Computed values

compound	symmetry	system	method	substitution energy [eV]
Ga1 Hf5 Sb3	#193	gallium-site aluminum (Al_{Ga}), 1 in 4	r2SCAN meta-GGA	0.66